Relaxed structures from a DFT study of randomly placed Hf atoms on Ti sites in TiSi2 (Fddd); 6.2 per 100 lattice sites, or 19% of the Ti sites

They can include metastable forms, forms that only their symmetry keeps from distorting, and reference structures, such as a clean host or a free molecule. Many lattices were held, and may come from another functional. Learned potentials proposed many of the starting structures, and made any amorphous part.

A periodic cell (13 Hf, 140 Si and 57 Ti atoms), relaxed in PBEsol with the lattice free:
210
Lattice="-4.8062 -12.3637 4.2863 4.8122 4.128 12.8847 -12.0276 8.2505 4.2956" pbc="T T T"
Si -1.153 -3.431 2.135
Hf -3.59 -2.06 2.145
Si -1.152 -0.699 2.143
Si -3.615 0.766 2.14
Si -2.373 1.316 4.235
Si -4.846 2.794 4.235
Si -4.803 -11.025 4.291
Ti -4.839 -8.239 4.301
Si -2.444 -6.88 4.288
Si -4.82 -5.467 4.279
Ti -7.23 -4.123 4.268
Ti -2.398 -4.118 4.262
Si -4.837 -2.799 4.33
Si -7.175 -1.324 4.332
Si -2.355 -1.328 4.333
Ti -4.788 0.001 4.286
Ti 0.011 0 4.289
Si -7.217 1.354 4.27
Si -9.604 2.779 4.288
Ti -7.227 4.123 4.285
Si -9.621 5.468 4.293
Ti -6.018 -10.302 6.409
Si -3.648 -8.971 6.388
Si -8.424 -8.945 6.423
Si -10.836 -7.529 6.436
Si -6.044 -7.535 6.44
Ti -8.443 -6.182 6.436
Ti -3.624 -6.176 6.441
Si -10.864 -4.865 6.4
Si -6.054 -4.86 6.388
Si -1.201 -4.815 6.412
Si -8.398 -3.386 6.405
Si -3.559 -3.383 6.39
Ti -1.18 -2.056 6.442
Si -13.235 -0.781 6.43
Si -3.584 -0.75 6.449
Si -8.448 -0.728 6.402
Si -10.78 0.741 6.382
Si -6.021 0.725 6.38
Si -1.167 0.709 6.441
Ti -13.222 2.052 6.435
Ti -8.404 2.076 6.431
Hf -3.606 2.066 6.423
Ti 1.205 2.064 6.432
Si -10.801 3.413 6.435
Si -6.039 3.439 6.432
Si -1.193 3.41 6.39
Si -8.419 4.851 6.427
Si -3.614 4.888 6.432
Ti -10.815 6.185 6.427
Ti -6.012 6.206 6.43
Ti -10.835 -2.068 6.462
Ti -6 -2.059 6.467
Si -7.183 5.457 8.533
Si -9.65 6.921 8.541
Si -4.841 -9.614 8.562
Ti -7.239 -8.256 8.572
Hf -2.408 -8.249 8.57
Si -9.638 -6.941 8.581
Si -4.861 -6.938 8.576
Si -12.072 -5.488 8.584
Si -7.227 -5.506 8.584
Si -2.359 -5.43 8.573
Ti -14.435 -4.121 8.599
Hf -9.639 -4.129 8.592
Hf -4.808 -4.119 8.572
Si -12.077 -2.803 8.604
Si -7.219 -2.79 8.601
Si -2.365 -2.747 8.584
Si -14.475 -1.348 8.578
Si -9.619 -1.327 8.597
Si -4.755 -1.307 8.6
Si 0.015 -1.348 8.59
Hf -12.024 0.019 8.576
Hf -7.204 0.011 8.593
Ti -2.384 0.012 8.59
Si 0.02 1.3 8.581
Si -9.611 1.401 8.578
Si -4.793 1.352 8.637
Si 2.408 2.727 8.596
Si -12.021 2.84 8.564
Si -7.207 2.83 8.581
Si -2.422 2.788 8.633
Ti -9.615 4.147 8.578
Ti -4.809 4.13 8.574
Hf -0.012 4.122 8.614
Si -12.021 5.488 8.575
Si -2.447 5.494 8.596
Si -3.61 -7.475 10.734
Ti -6.02 -6.176 10.741
Ti -1.194 -6.184 10.732
Si -3.606 -4.879 10.739
Si -13.227 -4.819 10.734
Si -15.633 -3.399 10.729
Si -1.16 -3.377 10.69
Ti -3.591 -2.057 10.749
Ti -13.243 -2.035 10.741
Ti 1.222 -2.045 10.745
Si -1.185 -0.702 10.737
Si -3.596 0.719 10.741
Si 1.229 0.718 10.718
Si -13.228 0.8 10.728
Ti -10.827 2.082 10.719
Ti -6.024 2.065 10.734
Ti -1.184 2.069 10.721
Si -8.424 3.378 10.713
Si -3.612 3.423 10.737
Si -10.849 4.837 10.714
Si -5.973 4.832 10.721
Hf -8.41 6.191 10.729
Ti -3.613 6.202 10.747
Si -10.846 7.552 10.737
Si -5.976 7.559 10.745
Si -8.416 9.005 10.745
Si -8.394 -4.842 10.789
Si -10.854 -3.368 10.79
Si -6.032 -3.384 10.783
Ti -8.419 -2.05 10.751
Si -10.803 -0.715 10.777
Si -5.981 -0.731 10.796
Si -8.444 0.744 10.781
Si 1.248 3.391 10.79
Si -1.243 4.878 10.795
Si 2.454 1.336 12.835
Si -2.371 1.351 12.835
Si -4.84 2.812 12.832
Si -0.025 2.809 12.848
Ti -7.215 4.134 12.847
Si -2.399 -6.905 12.899
Si -9.626 -5.46 12.885
Si -4.86 -5.42 12.9
Si 0.005 -5.443 12.88
Ti -12.029 -4.126 12.897
Ti -7.225 -4.098 12.911
Hf -2.408 -4.09 12.895
Si -14.432 -2.815 12.877
Si -9.614 -2.774 12.902
Si -4.843 -2.731 12.899
Si 0.007 -2.719 12.885
Si -11.991 -1.359 12.889
Si -7.222 -1.327 12.901
Si -2.4 -1.276 12.888
Ti -9.609 0 12.895
Ti -4.807 0.03 12.898
Ti 0.022 0.024 12.872
Si -11.985 1.363 12.875
Si -7.219 1.36 12.887
Si -9.613 2.783 12.859
Ti -12.02 4.132 12.852
Ti -2.418 4.134 12.896
Ti 2.411 4.128 12.913
Si -9.65 5.45 12.912
Si -4.813 5.48 12.883
Si -0.006 5.478 12.893
Si -7.175 6.918 12.922
Si -2.417 6.906 12.889
Ti -9.604 8.23 12.881
Ti -4.799 8.248 12.893
Si -7.196 9.545 12.887
Ti -3.621 -6.173 15.034
Si -6.029 -4.813 15.043
Si -8.416 -3.389 15.046
Ti -1.218 -2.063 15.034
Ti -10.81 -2.05 15.041
Ti -6.028 -2.047 15.042
Si -13.217 -0.75 15.032
Si 1.203 -0.757 15.017
Si -8.417 -0.701 15.035
Si -3.627 -0.748 15.024
Si -10.789 0.745 14.997
Si -6.053 0.714 15.03
Si -1.196 0.686 15.02
Ti -8.419 2.083 15.022
Hf -3.614 2.075 15.027
Si -10.842 3.402 14.975
Si -6.049 3.442 15.01
Si -1.195 3.463 15.031
Si -8.375 4.88 14.973
Si -3.609 4.899 15.02
Ti -5.992 6.203 15.036
Ti -1.212 6.203 15.014
Si -8.397 7.544 15.035
Si -3.605 7.542 15.03
Si -5.996 8.963 15.031
Ti -8.388 10.311 15.025
Si -1.222 -7.51 15.081
Si -1.186 -4.858 15.072
Si -3.651 -3.383 15.087
Si 1.173 -3.401 15.068
Ti -4.797 4.13 17.142
Si -2.426 -5.463 17.175
Ti -4.829 -4.116 17.189
Si -7.213 -2.774 17.179
Si -2.422 -2.766 17.184
Si -9.577 -1.362 17.18
Si -4.823 -1.341 17.172
Hf -12.005 0.002 17.196
Ti -7.218 -0.003 17.171
Si -9.569 1.323 17.172
Si -4.848 1.327 17.215
Si -7.172 2.771 17.168
Hf -9.612 4.146 17.157
Si -7.175 5.49 17.165
Si -9.593 6.957 17.182
Ti -7.19 8.252 17.171
Si -7.208 11.022 17.183
Ti -8.414 -2.071 19.323
Si -8.416 0.7 19.328
Ti -10.824 2.051 19.314
Si -10.778 -0.742 19.376

A periodic cell (13 Hf, 140 Si and 57 Ti atoms), relaxed in PBEsol with the lattice free:
210
Lattice="-12.0197 -4.1226 -0.0036 2.4073 -12.3707 8.5924 -2.3988 8.2419 12.8785" pbc="T T T"
Ti -10.806 -6.19 2.124
Si -1.206 -3.413 2.134
Ti -8.416 -2.076 2.148
Ti -3.618 -2.076 2.143
Si -6.005 -0.769 2.133
Si -1.205 -0.725 2.146
Si -8.365 -4.864 2.183
Si -10.852 -3.399 2.196
Si -6.006 -3.42 2.154
Ti -9.612 -8.237 4.24
Si -7.175 -6.925 4.227
Si -9.639 -5.453 4.242
Si 0.014 -2.786 4.228
Si -2.448 -1.319 4.241
Si -2.441 -6.889 4.278
Si -4.807 -5.468 4.279
Si 0.002 -5.428 4.281
Ti -12.036 -4.131 4.298
Ti -7.203 -4.126 4.306
Ti -2.415 -4.112 4.28
Si -9.615 -2.826 4.305
Si -4.816 -2.774 4.292
Si -12.058 -1.37 4.306
Si -7.181 -1.368 4.284
Ti -4.813 0.011 4.282
Si -2.413 1.351 4.303
Si -8.448 -11.697 6.441
Ti -10.838 -10.332 6.431
Hf -6.007 -10.315 6.417
Si -8.474 -9.023 6.373
Si -3.552 -8.944 6.426
Si -10.806 -7.548 6.374
Si -5.931 -7.476 6.383
Hf -8.389 -6.176 6.424
Ti -3.604 -6.176 6.428
Si -1.243 -4.904 6.387
Si -10.807 -4.792 6.432
Si -5.962 -4.81 6.44
Si -8.397 -3.357 6.44
Si -3.649 -3.414 6.433
Ti -6.01 -2.055 6.44
Hf -1.222 -2.06 6.424
Ti -10.81 -2.046 6.44
Si -3.654 -0.702 6.433
Si -1.202 0.757 6.436
Si 1.232 -9 6.49
Si -1.24 -7.516 6.49
Si -8.369 -0.726 6.492
Si -10.796 0.729 6.499
Si -5.999 0.716 6.458
Ti -3.6 2.057 6.464
Si -1.204 3.382 6.451
Si -2.351 -11.06 8.536
Si -9.645 -15.138 8.585
Si -7.203 -13.684 8.587
Si -2.393 -13.726 8.589
Ti -9.622 -12.387 8.593
Ti -4.787 -12.369 8.575
Ti 0.011 -12.391 8.577
Si -7.242 -11.089 8.612
Si -9.628 -9.643 8.584
Si -4.751 -9.556 8.572
Si -0.002 -9.614 8.596
Hf -7.198 -8.251 8.575
Ti -2.39 -8.258 8.617
Si -0.004 -6.956 8.598
Si -9.617 -6.918 8.59
Si -4.764 -6.878 8.595
Si -2.455 -5.481 8.595
Si -12.027 -5.371 8.582
Si -7.162 -5.4 8.632
Ti -9.594 -4.111 8.579
Ti -4.814 -4.105 8.598
Hf -0.026 -4.126 8.593
Si -12.018 -2.753 8.573
Si -7.199 -2.758 8.591
Si -2.484 -2.777 8.625
Si -9.609 -1.338 8.588
Si -4.825 -1.335 8.588
Ti -12.013 -0.001 8.594
Ti -7.204 0.013 8.607
Ti -2.425 0.014 8.563
Si -4.812 1.347 8.593
Si -9.598 1.353 8.607
Si -7.205 2.776 8.599
Si -2.403 2.764 8.6
Ti -4.81 4.109 8.604
Si -8.447 -13.118 10.695
Si -6.001 -11.653 10.688
Si -1.15 -11.683 10.73
Ti -8.406 -10.314 10.741
Ti 1.201 -10.322 10.746
Si 1.199 -7.549 10.734
Ti -5.994 -6.183 10.749
Ti -1.214 -6.188 10.726
Si -8.372 -4.817 10.739
Si -3.623 -4.834 10.744
Si -6.01 -3.399 10.741
Si -10.772 -3.333 10.684
Ti -3.645 -2.057 10.746
Ti -8.399 -2.042 10.725
Si -10.798 -0.696 10.727
Si -6.012 -0.711 10.729
Si -1.286 -0.718 10.688
Si -13.184 0.694 10.741
Si -8.403 0.721 10.739
Si -3.617 0.705 10.725
Ti -10.797 2.063 10.747
Ti -6.009 2.052 10.732
Ti -1.198 2.057 10.731
Si -8.4 3.405 10.732
Si -3.607 3.35 10.741
Si -6.047 4.81 10.735
Hf -3.617 6.169 10.74
Hf -3.569 -10.32 10.751
Si -10.797 -9.027 10.782
Si -5.994 -8.967 10.795
Si -1.15 -8.951 10.752
Si -8.387 -7.522 10.802
Si -3.595 -7.488 10.753
Hf -10.828 -6.178 10.771
Si -1.281 -3.395 10.795
Si -9.622 -11.033 12.84
Si -0.059 -5.459 12.848
Hf -7.207 -12.382 12.887
Si -7.201 -9.557 12.903
Si -2.361 -9.556 12.949
Ti -9.615 -8.246 12.914
Ti -4.785 -8.242 12.906
Ti 0.008 -8.242 12.901
Si -7.183 -6.893 12.906
Si -2.395 -6.895 12.882
Si -9.538 -5.458 12.945
Si -4.811 -5.472 12.887
Hf -12.009 -4.129 12.863
Ti -7.189 -4.118 12.888
Ti -2.437 -4.131 12.903
Si -9.563 -2.754 12.866
Si -4.818 -2.785 12.881
Si -2.447 -1.368 12.888
Si -12.011 -1.311 12.856
Si -7.204 -1.345 12.867
Ti -9.6 0.001 12.864
Ti -4.818 -0.006 12.864
Si -12.004 1.313 12.869
Si -7.199 1.335 12.868
Si -2.444 1.357 12.864
Si -9.57 2.755 12.876
Si -4.818 2.762 12.877
Hf -12.004 4.123 12.885
Ti -7.208 4.106 12.887
Ti -2.404 4.117 12.871
Si -4.845 5.423 12.92
Si -9.566 5.484 12.884
Si -2.41 6.892 12.927
Si -4.788 -11.027 12.95
Si -0.048 -2.847 12.958
Hf -10.817 -10.293 15.027
Si -8.371 -8.938 15.036
Si -1.237 -7.555 15.039
Si -5.989 -7.534 15.038
Ti -3.615 -6.193 15.017
Si -6.002 -4.843 15.026
Si -1.242 -4.819 15.033
Si -8.404 -3.414 15.022
Si -3.624 -3.402 15.031
Ti -10.811 -2.062 14.992
Ti -6.014 -2.064 15.003
Si -13.218 -0.71 14.994
Si -8.398 -0.72 14.99
Si -3.643 -0.728 14.981
Si -10.797 0.708 14.988
Si -6.008 0.711 15.01
Si -1.202 0.772 15.021
Ti -8.388 2.052 15.004
Ti -3.61 2.062 15.022
Si -6.002 3.399 15.024
Ti -5.999 -10.304 15.055
Si -3.6 -8.972 15.053
Si -10.805 -7.479 15.054
Ti -8.388 -6.187 15.055
Si -10.776 -4.847 15.079
Ti -1.211 -2.045 15.051
Si -2.439 -5.473 17.136
Si -7.172 -2.815 17.115
Si -9.626 -1.33 17.1
Ti -7.195 -0.02 17.143
Si -9.562 -9.583 17.22
Ti -7.182 -8.251 17.172
Si 0.005 -6.97 17.18
Si -9.59 -6.902 17.184
Si -4.8 -6.908 17.175
Si -11.972 -5.497 17.193
Si -7.188 -5.477 17.18
Ti -9.587 -4.125 17.189
Ti -4.801 -4.14 17.162
Ti 0.006 -4.143 17.171
Si -11.984 -2.765 17.159
Si -2.404 -2.838 17.168
Si -4.832 -1.382 17.159
Hf -2.402 -0.016 17.181
Si -10.8 -8.977 19.28
Si -8.356 -7.522 19.287
Ti -10.796 -6.21 19.332
Ti -5.995 -6.189 19.319
Si -8.391 -4.886 19.325
Si -3.629 -4.833 19.311
Si -5.966 -3.417 19.304
Si -1.192 -3.385 19.312
Ti -3.584 -2.066 19.297

A periodic cell (13 Hf, 140 Si and 57 Ti atoms), relaxed in PBEsol with the lattice free:
210
Lattice="-12.0217 -0.0005 -4.2861 -2.4103 -12.3781 8.588 -2.4111 8.25 12.8787" pbc="T T T"
Hf -10.824 -2.06 -2.152
Si -8.386 -0.699 -2.133
Si -10.83 0.753 -2.133
Si -12.064 -5.458 -0.042
Ti -9.614 -4.132 0.005
Si -12.032 -2.835 0.01
Si -7.207 -2.783 0.017
Si -4.824 -1.351 0.008
Si -9.588 -1.337 0.048
Ti -12.031 -0.008 0.001
Ti -7.217 -0.008 0.018
Ti -2.421 0.019 -0.006
Si -9.615 1.339 0.005
Si -13.266 -7.553 2.146
Hf -10.821 -6.194 2.124
Si -13.269 -4.873 2.144
Si -8.373 -4.824 2.141
Ti -3.629 -2.068 2.138
Si -1.25 -0.696 2.137
Si -3.622 0.717 2.147
Si -13.234 0.762 2.136
Ti -10.819 2.063 2.131
Si -10.785 -3.376 2.153
Si -6.012 -3.405 2.155
Hf -13.239 -2.053 2.164
Ti -8.403 -2.061 2.162
Si -10.789 -0.693 2.151
Si -6.015 -0.718 2.154
Si -8.415 0.711 2.152
Ti -6.024 2.051 2.152
Si -2.45 -1.329 4.247
Si -11.979 1.273 4.244
Si -12.034 -9.615 4.308
Ti -9.623 -8.246 4.278
Si -12.031 -6.961 4.287
Si -7.181 -6.927 4.251
Si -4.809 -5.478 4.29
Si -9.614 -5.415 4.284
Ti -12.033 -4.128 4.286
Ti -7.206 -4.118 4.298
Ti -2.424 -4.119 4.295
Si -9.607 -2.769 4.3
Si -4.819 -2.776 4.289
Si -7.214 -1.351 4.296
Si -11.984 -1.34 4.345
Ti -9.597 -0.009 4.298
Ti -4.826 0.007 4.289
Si -7.213 1.339 4.287
Si -2.421 1.343 4.282
Si -9.585 2.745 4.28
Si -4.82 2.779 4.272
Hf -12.029 4.113 4.305
Hf -6.019 -10.317 6.446
Si -8.463 -9.001 6.432
Si -3.575 -8.957 6.444
Si -10.828 -7.563 6.439
Si -5.972 -7.505 6.437
Hf -13.253 -6.193 6.44
Hf -8.401 -6.185 6.443
Ti -3.618 -6.194 6.423
Si -10.823 -4.807 6.439
Si -5.975 -4.821 6.431
Si -13.229 -3.377 6.44
Si -8.407 -3.359 6.438
Si -3.65 -3.414 6.432
Ti -10.815 -2.069 6.444
Ti -6.011 -2.057 6.428
Si -8.4 -0.72 6.441
Si -3.649 -0.695 6.432
Si -10.779 0.684 6.439
Si -6.034 0.715 6.436
Ti -8.418 2.037 6.427
Hf -13.206 2.058 6.444
Ti -3.628 2.06 6.405
Si -6.047 3.373 6.384
Si -1.236 3.394 6.383
Si -8.46 -11.677 6.455
Ti -10.84 -10.325 6.45
Si -13.24 -9.008 6.451
Si -13.225 -0.761 6.451
Si -10.749 3.401 6.487
Si -8.396 4.829 6.451
Si -13.261 4.918 6.487
Si -2.457 -5.458 8.536
Si -7.173 -2.805 8.544
Si -9.647 -1.315 8.544
Si -4.789 1.268 8.538
Si -2.434 2.75 8.528
Si -7.285 2.784 8.547
Si -7.256 -11.06 8.633
Si -2.413 -11.022 8.599
Si -14.442 -9.615 8.582
Si -9.631 -9.621 8.589
Si -4.787 -9.567 8.632
Ti -12.035 -8.257 8.587
Ti -7.212 -8.264 8.568
Ti -2.41 -8.252 8.599
Si -9.619 -6.97 8.595
Si -14.485 -6.928 8.627
Si -4.807 -6.902 8.582
Si -7.165 -5.461 8.636
Si -12.027 -5.421 8.591
Ti -14.446 -4.12 8.577
Ti -9.603 -4.123 8.588
Ti -4.811 -4.124 8.586
Si -12.04 -2.759 8.582
Si -2.446 -2.814 8.63
Si -14.432 -1.35 8.598
Si -4.805 -1.366 8.589
Ti -12.03 0.011 8.581
Ti -7.217 -0.005 8.598
Ti -2.395 -0.02 8.573
Si -14.448 1.329 8.638
Si -9.626 1.355 8.593
Si -11.994 2.805 8.643
Ti -14.427 4.137 8.622
Ti -9.615 4.144 8.608
Hf -4.834 4.129 8.585
Si -11.984 5.45 8.554
Si -7.257 5.507 8.608
Si -2.424 5.509 8.596
Si -9.629 6.911 8.606
Ti -3.623 -10.325 10.742
Si -10.826 -9.011 10.728
Si -6.033 -8.983 10.725
Si -8.374 -7.561 10.733
Si -3.653 -7.564 10.728
Si -13.249 -7.53 10.698
Ti -6.005 -6.21 10.748
Si -13.3 -4.854 10.706
Si -8.368 -4.877 10.749
Si -3.655 -4.835 10.737
Si -10.84 -3.356 10.692
Si -5.977 -3.427 10.743
Ti -13.239 -2.062 10.743
Hf -8.41 -2.059 10.731
Ti -3.607 -2.075 10.749
Si -10.859 -0.693 10.732
Si -5.969 -0.748 10.735
Si -13.232 0.708 10.737
Si -3.598 0.679 10.723
Si -8.457 0.755 10.732
Ti -10.819 2.066 10.738
Hf -6.019 2.063 10.732
Si -13.226 3.364 10.744
Ti -3.635 6.196 10.73
Si -6.029 7.504 10.739
Hf -10.817 -6.191 10.764
Si -8.45 3.433 10.752
Si -3.592 3.427 10.79
Si -10.798 4.831 10.755
Si -6.06 4.904 10.789
Ti -8.433 6.194 10.75
Si -11.996 1.322 12.829
Si -2.46 6.934 12.834
Ti -9.623 -8.257 12.864
Ti -4.834 -8.26 12.857
Si -12.016 -6.969 12.95
Si -7.221 -6.905 12.885
Si -9.549 -5.46 12.945
Si -4.825 -5.476 12.885
Si -14.485 -5.446 12.896
Hf -12.032 -4.132 12.9
Ti -7.199 -4.112 12.894
Si -14.47 -2.755 12.888
Si -9.601 -2.785 12.936
Si -4.807 -2.781 12.889
Si -12.034 -1.314 12.887
Si -7.184 -1.323 12.926
Ti -14.435 0.007 12.887
Ti -9.618 -0.007 12.875
Ti -4.806 0.007 12.893
Si -7.237 1.323 12.922
Si -9.623 2.769 12.884
Si -4.802 2.805 12.936
Ti -7.228 4.123 12.905
Si -4.823 5.485 12.885
Si -6.002 -7.517 14.981
Ti -13.233 -6.177 15.034
Ti -3.636 -6.19 15.036
Si -15.654 -4.825 15.033
Si -6.017 -4.839 15.034
Si -8.41 -3.419 15.046
Si -3.619 -3.404 15.022
Ti -15.645 -2.065 15.043
Ti -10.84 -2.078 15.033
Ti -6.004 -2.062 15.031
Si -13.244 -0.762 15.023
Si -8.415 -0.717 15.028
Si -3.609 -0.719 15.037
Si -10.793 0.701 15.012
Si -6.017 0.716 15.04
Ti -3.622 2.048 15.034
Ti -8.414 2.065 15.024
Si -6.027 3.41 15.04
Si -3.661 4.828 15.026
Ti -8.409 -6.205 15.06
Si -10.792 -4.872 15.1
Si -13.274 -3.394 15.087
Si -7.19 -2.787 17.138
Si -9.654 -1.327 17.131
Si -7.227 -5.418 17.186
Ti -14.452 -4.135 17.201
Ti -9.626 -4.106 17.2
Ti -4.823 -4.108 17.169
Si -12.043 -2.784 17.191
Si -4.811 -1.342 17.178
Ti -7.212 -0.007 17.176
Si -4.824 1.346 17.172
Si -5.992 -3.418 19.324
